r2SCAN-D4//PBE0-D3(BJ) gives the gas-phase reaction ZnMe(hfac) → ZnMe + hfac (hfac: hexafluoroacetylacetonato) (remark: not checked against measurements) a ΔH_diss(298 K) of the bond of 426.8 kJ mol⁻¹.